{"compound": "pristine AlN (10-10) facet", "system": "surface Al atom (bonded to 3 N, and to Cl of the adsorbate; level with the adsorbate-free surface's top heavy atom; one of 2 alike) beside intact adsorbed AlCl3, at a coverage of 1.08/nm²", "method": "r2SCAN+rVV10", "remark": "at best metastable, as a reacted form is lower", "shortest bond length Al-N [Å]": 1.79, "longest bond length Al-N [Å]": 1.90, "bond length Al-Cl (to the adsorbate) [Å]": 2.34}